Formula, Space group, Case, Functional, DOS within ~0.4 eV of EF [states/eV per atom]
Y₄TeSe₂, R3̄m, -, MS0, 0.565
NbIr3, Pm-3m, "Co substituting for Ir, 8.33% Co", MS-B86bl, 0.425